DFT results

Calculations on the BFe2SiY(100) surface in I4mm (3.7 Å slab) with r²SCAN (remark: doubtful) yield a spin polarization near the Fermi level of -7.44 %.
Calculations on a neutral Mn-on-Ni antisite (site 3 of 3) in Mn2Fe3Ni5 in P2/m (30-atom cell) with PBEsol (remark: doubtful) yield a spin polarization near the Fermi level of -8.84 %, a net spin magnetisation per cell of 30.37 Bohr magnetons and a maximum spin magnetic moment on a single atom of 2.551 Bohr magnetons.